## hexagonal Zr₂InN (space group P6₃/mmc, no. 194)
PBEsol results
volume per atom: 17.0 A^3/atom